compound; symmetry; system; functional; remark; quadrupolar coupling constant CQ for nitrogen-14 [MHz]; spin density integrated over the atom's Voronoi cell [electrons]
beta-Si3N4; P63/m; Ge on N's site, charge -2, spin 1/2, on the N site with 3 Si at a mean 1.74 Å, about Cs symmetry, nucleus: N with 3 Si at 1.74 to 1.75 Å, 2.67 Å from the atom with the most spin; r2SCAN on HSE06 geometries; this charge is never the stable one; -2.05; 0.031